Calculated properties

Sc3Pd2Ag4 [C2/c] | r2SCAN | mean net atomic charge of Sc from Bader analysis 1.59 e | mean net atomic charge of Pd from Bader analysis -1.01 e | mean net atomic charge of Ag from Bader analysis -0.68 e
filled skutterudite UPt$_4$Ge$_{12}$ | r2SCAN | mean net atomic charge of U from Bader analysis 1.67 e | mean net atomic charge of Pt from Bader analysis -1.01 e | mean net atomic charge of Ge from Bader analysis 0.20 e